Simulation summary

When a (10$\bar{1}$1) slab of NiAs-type CrSb in No. 194 (outermost layer a half layer of Cr, subsurface Sb) is calculated with r²SCAN, the work function is 4.14 eV.
We ran r²SCAN on a (10$\bar{1}$0) slab of BaSrZn$_{2}$O$_{2}$Se$_{2}$ in No. 156 (outermost layer a half layer of Zn$_{2}$O$_{2}$, subsurface BaSe, from the bulk band edges) and found that its electron affinity is 2.30 eV.